DFT results

Bi2NiO6 (space group P4_2/mnm) by r2SCAN+U => B0 154 GPa
CrMn (space group Pm-3m) by r2SCAN meta-GGA => B0 84 GPa